Computed values

Mg₂B₂O₅ (P1̄), hole carriers; r²SCAN + SOC (remark: The holes are so heavy that they may hop rather than move in bands, which the calculation assumes); Seebeck coefficient at 300 K (doping 1e+18 per cm³): 742 μV/K; Seebeck coefficient at 300 K (doping 1e+19 per cm³): 543 μV/K; Seebeck coefficient at 300 K (doping 1e+20 per cm³): 345 μV/K; Seebeck coefficient at 300 K (doping 1e+21 per cm³): 152 μV/K
AlAg₂BS₄ (I4̄), hole carriers; HSE06 + SOC; Seebeck coefficient at 300 K (doping 1e+18 per cm³): 611 μV/K; Seebeck coefficient at 300 K (doping 1e+19 per cm³): 414 μV/K; Seebeck coefficient at 300 K (doping 1e+20 per cm³): 228 μV/K; Seebeck coefficient at 300 K (doping 1e+21 per cm³): 100 μV/K
ordered Ga₀.₂₅Al₁.₇₅O₃ (R3̄), n-type carriers; HSE06 + SOC; Seebeck coefficient at 300 K (doping 1e+18 per cm³): -377 μV/K; Seebeck coefficient at 300 K (doping 1e+19 per cm³): -189 μV/K; Seebeck coefficient at 300 K (doping 1e+20 per cm³): -56 μV/K
Cs2Pd3Se4 (Fmmm), holes; r²SCAN + SOC (remark: The undoped crystal's own electrons and holes change the coefficient by 10 μV/K or more up to 10¹⁸ per cm³ at 900 K, and the second set's often at heavier doping and lower temperature too. Those values hang on the gap, and on giving electrons and holes the same relaxation time. r2SCAN usually makes a gap too narrow. HSE06 gives these bands a gap of 1.80 eV); Seebeck coefficient at 300 K (doping 1e+18 per cm³): 657 μV/K; Seebeck coefficient at 300 K (doping 1e+19 per cm³): 458 μV/K; Seebeck coefficient at 300 K (doping 1e+20 per cm³): 263 μV/K; Seebeck coefficient at 300 K (doping 1e+21 per cm³): 84 μV/K
stillwellite-type BaBPO₅, n-type carriers; HSE06 + SOC; Seebeck coefficient at 300 K (doping 1e+18 per cm³): -400 μV/K; Seebeck coefficient at 300 K (doping 1e+19 per cm³): -210 μV/K; Seebeck coefficient at 300 K (doping 1e+20 per cm³): -67 μV/K
ZnCa₃Ge₅O₁₄ (P321), n-type carriers; HSE06 + SOC; Seebeck coefficient at 300 K (doping 1e+18 per cm³): -372 μV/K; Seebeck coefficient at 300 K (doping 1e+19 per cm³): -185 μV/K; Seebeck coefficient at 300 K (doping 1e+20 per cm³): -54 μV/K
ZnTaO3 (P-1), electrons; HSE06 + SOC; Seebeck coefficient at 300 K (doping 1e+18 per cm³): -496 μV/K; Seebeck coefficient at 300 K (doping 1e+19 per cm³): -300 μV/K; Seebeck coefficient at 300 K (doping 1e+20 per cm³): -125 μV/K; Seebeck coefficient at 300 K (doping 1e+21 per cm³): -44 μV/K
Mg2HgTe3 (Cc), holes; r²SCAN + SOC; Seebeck coefficient at 300 K (doping 1e+18 per cm³): 514 μV/K; Seebeck coefficient at 300 K (doping 1e+19 per cm³): 319 μV/K; Seebeck coefficient at 300 K (doping 1e+20 per cm³): 143 μV/K; Seebeck coefficient at 300 K (doping 1e+21 per cm³): 42 μV/K